At the r2SCAN with HSE06 band edges level, gold on the gallium site in zinc-blende GaAs (No. 216) (optimal growth conditions for forming the defect) shows a formation energy with Fermi level at valence band top (charge 0) of 1.42 eV, a formation energy with Fermi level at valence band top (charge -1) of 1.87 eV and a formation energy with Fermi level at valence band top (charge -2) of 2.79 eV. At the r2SCAN with HSE06 band edges level, La on Hg's site in Cu2HgSiSe4 (Pmn21) (in the growth that favours it most) shows a formation energy with Fermi level at valence band top (charge +1) of 0.76 eV and a formation energy with Fermi level at valence band top (charge 0) of 1.80 eV. At the r2SCAN+rVV10 with HSE06 band edges level, an antimony-site vacancy in SrSbS2F (No. 2) (2i site at (0.27, 0.6, 0.63), under the growth conditions most favorable for the defect) shows a formation energy with Fermi level at valence band top (charge +1) of -0.04 eV and a formation energy with Fermi level at valence band top (charge -1) of 1.90 eV. According to r2SCAN with HSE06 band edges, nitrogen on the phosphorus site in zinc tin phosphide ZnSnP14 (No. 62) (Wyckoff 8d, x = 0.14, y = 0.05, z = 0.12, optimal growth conditions for forming this defect) has a formation energy with Fermi level at valence band top (charge 0) of 1.19 eV and a formation energy with Fermi level at valence band top (charge -2) of 5.43 eV.